Simulation summary

formula  case  functional  remark  transition level above valence band of monoclinic ZrO2 (+2/+1) [eV]  transition level below conduction band of monoclinic ZrO2 (+2/+1) [eV]  transition level above valence band of amorphous SiO2 (+2/+1) [eV]  transition level below conduction band of amorphous SiO2 (+2/+1) [eV]
O vacancy near the monoclinic-ZrO₂(001)/amorphous-SiO₂ interface  3.5 Å into monoclinic ZrO₂ from interface 2, site bonded to 3 Zr  HSE06  one site in one model; the defect moves or rebonds away from this site; a nearby site is lower; a lower state of another sort isn't counted; this method missed its lab check  4.01  1.20  4.63  2.85